Lu+Ta co-substituted Hf0.5Zr0.5O2 with the tetragonal P42/nmc structure (cation-site fractions: 12.5% Lu, 12.5% Ta) (stress-free, Hf12Zr12Lu4Ta4O64 SQS supercell, one configuration) was studied in r2SCAN+rVV10 (remark: not checked against measurements), where its Hill bulk modulus equals 195 GPa and its Hill shear modulus equals 67 GPa.
Within r2SCAN+rVV10, polar orthorhombic (Pca21) ZrO2 with Ca on 9.38% of the cation sites and compensating vacancies on 4.69% of the O sites (stress-free, Zr29Ca3O61 SQS supercell, one configuration) (remark: not checked against measurements; the polar phase is strongly distorted; uncertain, as one strain is very soft) is found to have a Hill bulk modulus of 194 GPa and a Hill shear modulus of 84 GPa.
polar orthorhombic (Pca21) ZrO2 with Si on 6.25% of the cation sites and Ce on 6.25% of the cation sites (stress-free, one quasi-random Zr28Si2Ce2O64 cell) was studied in DFT (LDA) (remark: not checked against measurements), where its Hill bulk modulus equals 201 GPa and its Hill shear modulus equals 92 GPa.
Within DFT-PBEsol, polar orthorhombic (Pca21) HfO2 with 25% Zr on the cation sites, the dopants filling adjacent cation planes in turn, normal to the b axis (no applied stress or strain, modeled with a Hf24Zr8O64 cell) (remark: not checked against measurements) is found to have a Hill bulk modulus of 218 GPa and a Hill shear modulus of 111 GPa.
polar Pca2₁ HfO2 with anion-site N at 6.25% and charge-compensating O vacancies at 3.12% of the O sites (no applied stress or strain, modeled with a Hf32O58N4 cell) was studied in DFT (LDA) (remark: not checked against measurements), where its Hill bulk modulus equals 237 GPa and its Hill shear modulus equals 107 GPa.
Pca21-phase HfO2 doped with 3.12% Al and 3.12% Gd (cation-site basis) and containing 1.56% compensating O vacancies (O-site basis) (stress-free, Hf30AlGdO63 SQS supercell, one configuration) was studied in DFT (LDA) (remark: not checked against measurements), where its Hill bulk modulus equals 222 GPa and its Hill shear modulus equals 108 GPa.
Within DFT-r2SCAN, polar orthorhombic (Pca21) ZrO2 with Ti on 18.8% of the cation sites (stress-free, one quasi-random Zr26Ti6O64 cell) (remark: not checked against measurements; uncertain, as one strain is very soft) is found to have a Hill bulk modulus of 130 GPa and a Hill shear modulus of 79 GPa.
layer-doped Pca21 ZrO2 (Sr cation fraction 6.25%, adjacent cation planes parallel to the ab plane filled in succession, charge compensated by vacancies on 3.12% of the O sublattice) (no applied stress or strain, modeled with a Zr30Sr2O62 cell) was studied in DFT-HSE06 (remark: not checked against measurements), where its Hill bulk modulus equals 198 GPa and its Hill shear modulus equals 90 GPa.
Within DFT-PBEsol, Hf0.5Zr0.5O2 (polar orthorhombic, No. 29) doped with Y and Ta on 6.25% and 6.25% of the cation sites respectively (stress-free, Hf14Zr14Y2Ta2O64 SQS supercell, one configuration) (remark: not checked against measurements) is found to have a Hill bulk modulus of 210 GPa and a Hill shear modulus of 105 GPa.
Within r2SCAN+rVV10, La+Nb co-substituted ZrO2 with the tetragonal P42/nmc structure (cation-site fractions: 6.25% La, 6.25% Nb) (stress-free, Zr28La2Nb2O64 SQS supercell, one configuration) (remark: not checked against measurements) is found to have a Hill bulk modulus of 187 GPa and a Hill shear modulus of 59 GPa.
polar orthorhombic (Pca21) ZrO2 with Al on 6.25% of the cation sites and compensating vacancies on 1.56% of the O sites (stress-free, one quasi-random Zr30Al2O63 cell) was studied in DFT-r2SCAN (remark: not checked against measurements), where its Hill bulk modulus equals 192 GPa and its Hill shear modulus equals 83 GPa.
Mn-doped m-HfO2 (P21/c), 3.12 cat% Mn, with 1.56% compensating O vacancies (stress-free, Hf31MnO63 SQS supercell, one configuration) was studied in r2SCAN+rVV10 (remark: not checked against measurements), where its Hill bulk modulus equals 194 GPa and its Hill shear modulus equals 100 GPa.
HfO2 (polar orthorhombic, No. 29) doped with Lu and Ta on 3.12% and 3.12% of the cation sites respectively (stress-free, Hf30LuTaO64 SQS supercell, one configuration) was studied in DFT-PBEsol (remark: not checked against measurements), where its Hill bulk modulus equals 218 GPa and its Hill shear modulus equals 112 GPa.
polar orthorhombic (Pca21) ZrO2 with Nd on 6.25% of the cation sites and compensating vacancies on 1.56% of the O sites (stress-free, Zr30Nd2O63 SQS supercell, one configuration) was studied in r2SCAN+rVV10 (remark: not checked against measurements), where its Hill bulk modulus equals 198 GPa and its Hill shear modulus equals 98 GPa.
C-substituted Hf0.5Zr0.5O2 (monoclinic, P21/c) with a C cation fraction of 3.12% (stress-free, Zr16Hf15CO64 SQS supercell, one configuration) was studied in r2SCAN+rVV10 (remark: not checked against measurements), where its Hill bulk modulus equals 196 GPa and its Hill shear modulus equals 93 GPa.
polar orthorhombic (Pca21) ZrO2 with Si on 3.12% of the cation sites (stress-free, one quasi-random Zr31SiO64 cell) was studied in DFT-HSE06 (remark: not checked against measurements), where its Hill bulk modulus equals 191 GPa and its Hill shear modulus equals 95 GPa.
monoclinic HfO2 of space group P21/c doped with La (6.25% of cation sites) and Ce (3.12% of cation sites), compensated by vacancies on 1.56% of O sites (stress-free, Hf29La2CeO63 SQS supercell, one configuration) was studied in r2SCAN+rVV10 (remark: not checked against measurements), where its Hill bulk modulus equals 168 GPa and its Hill shear modulus equals 94 GPa.
Within DFT-PBEsol, Hf0.5Zr0.5O2:(Ga,F) in the polar Pca2₁ phase, 6.25% cation-site Ga and 3.12% anion-site F (stress-free, Hf15Zr15Ga2O62F2 SQS supercell, one configuration) (remark: not checked against measurements) is found to have a Hill bulk modulus of 197 GPa and a Hill shear modulus of 97 GPa.
Hf0.5Zr0.5O2 (polar orthorhombic, No. 29) doped with Al and W on 6.25% and 3.12% of the cation sites respectively (stress-free, Zr15Hf14Al2WO64 SQS supercell, one configuration) was studied in DFT-r2SCAN (remark: not checked against measurements; uncertain, as one strain is very soft), where its Hill bulk modulus equals 172 GPa and its Hill shear modulus equals 89 GPa.
Within r2SCAN+rVV10, polar orthorhombic (Pca21) Hf0.5Zr0.5O2 with Gd on 12.5% of the cation sites and Nb on 12.5% of the cation sites (stress-free, one quasi-random Hf12Zr12Gd4Nb4O64 cell) (remark: not checked against measurements; uncertain, as one strain is very soft) is found to have a Hill bulk modulus of 189 GPa and a Hill shear modulus of 102 GPa.
Within r2SCAN+rVV10, monoclinic Hf0.5Zr0.5O2 of space group P21/c doped with Al (6.25% of cation sites) and Si (3.12% of cation sites), compensated by vacancies on 1.56% of O sites (stress-free, Zr15Hf14Al2SiO63 SQS supercell, one configuration) (remark: not checked against measurements) is found to have a Hill bulk modulus of 203 GPa and a Hill shear modulus of 87 GPa.
polar orthorhombic (Pca21) Hf0.5Zr0.5O2 with Sc on 6.25% of the cation sites, compensating vacancies on 1.56% of the O sites and uncompensated vacancies on 1.56% of the O sites (stress-free, one quasi-random Hf15Zr15Sc2O62 cell) was studied in DFT-r2SCAN (remark: not checked against measurements), where its Hill bulk modulus equals 206 GPa and its Hill shear modulus equals 103 GPa.
Within DFT-r2SCAN, polar orthorhombic (Pca21) ZrO2 with Fe on 12.5% of the cation sites and compensating vacancies on 3.12% of the O sites (stress-free, Zr28Fe4O62 SQS supercell, one configuration) (remark: not checked against measurements; the polar phase is strongly distorted) is found to have a Hill bulk modulus of 177 GPa and a Hill shear modulus of 79 GPa.
polar orthorhombic (Pca21) Hf0.5Zr0.5O2 with Y on 6.25% of the cation sites and compensating vacancies on 1.56% of the O sites (stress-free, one quasi-random Hf15Zr15Y2O63 cell) was studied in r2SCAN+rVV10 (remark: not checked against measurements), where its Hill bulk modulus equals 214 GPa and its Hill shear modulus equals 105 GPa.